DFT results

When Cr substituting for Ti in anatase TiO2 [I41/amd, #141] (charge +1, spin 1/2, about Cs symmetry, nucleus: Cr with 6 O at 1.63 to 2.07 Å, part of the defect and with the most spin) is calculated with PBEsol on HSE06 geometries (remark: transition-metal guests' couplings missed their lab check; the orbital term is left out, and may be large), the isotropic component of the chromium-53 hyperfine tensor is 27.9 MHz and the ⁵³Cr dipolar hyperfine coupling A_dip (A∥ = A_iso + 2A_dip) is 25.8 MHz.
We ran PBEsol on HSE06 geometries on the Cr-In pair (Cr_i–In_Si) in diamond cubic Si (charge 0, spin 5/2, about C3v symmetry, nucleus: Cr with 9 Si at 2.50 to 2.81 Å and 1 In at 2.64 Å, part of the defect and with the most spin) (remark: transition-metal guests' couplings missed their lab check; the orbital term is left out, and may be large) and found that its isotropic component of the chromium-53 hyperfine tensor is 13.0 MHz and its ⁵³Cr dipolar hyperfine coupling A_dip (A∥ = A_iso + 2A_dip) is 0.06 MHz.
We ran r²SCAN on HSE06 geometries on Cr substituting for Al in sapphire (Al2O3) (charge -2, spin 5/2, about C3 symmetry, nucleus: Cr with 3 O at 2.01 Å, part of the defect and with the most spin) (remark: transition-metal guests' couplings missed their lab check; the orbital term is left out, and may be large; in a test radical the isotropic part was over 25% off the all-electron value) and found that its isotropic component of the chromium-53 hyperfine tensor is 8.33 MHz and its ⁵³Cr dipolar hyperfine coupling A_dip (A∥ = A_iso + 2A_dip) is 1.21 MHz.
We ran DD-PBE0 on HSE06 geometries on Cr substituting for Sn in tetragonal rutile SnO2 (charge +2, spin 1, about C2v symmetry, nucleus: Cr with 6 O at 1.67 to 2.26 Å, part of the defect and with the most spin) (remark: transition-metal guests' couplings missed their lab check; the orbital term is left out, and may be large) and found that its isotropic component of the chromium-53 hyperfine tensor is 13.9 MHz and its ⁵³Cr dipolar hyperfine coupling A_dip (A∥ = A_iso + 2A_dip) is 13.5 MHz.